Calculated properties

SmVO4 (space group I41/amd) / r²SCAN / formation energy -3.29 eV/atom
stannic sulfide (space group P63/mmc) / r2SCAN+rVV10 / formation energy -0.49 eV/atom; vs experiment: SnS2 (P-3m1): formation enthalpy -154 kJ/mol (298 K)
recoiling silicon atom in −1%-strained SiC / PBEsol with the dimer method / barrier against return 1.17 eV
SnS2O7 (space group P3) / r²SCAN / net magnetic moment 0.00 μB/atom
dihafnium sulfide(0001) slab (space group P-3m1) / r²SCAN / work function 4.88 eV
three-coordinated fluorine in 2-nm-thick HfO2 on top of 1.07-nm-thick SiO2 with a dipole potential step of +0.4 V / our DFT code (r2SCAN, Freysoldt) / binding energy 0.000 eV / log10 of the threshold drift in mV -0.862 / log10 of the gate leakage in A/cm² -2.65 / log10 of the telegraph noise in µV 1.88
CdTe, doped with 10^17 cm⁻³ Ag, grown at 600 °C with anion share 0.9 / VASP (PBEsol with hybrid band edges) / log10 of the holes per cm³ 16.79 / acceptor level 0.0983 eV / log10 of the solubility per cm³ 19.66 / supersaturation -0.488 eV
Cs2B9C2N7 (space group Amm2) / r²SCAN / computed least direct gap 1.58 eV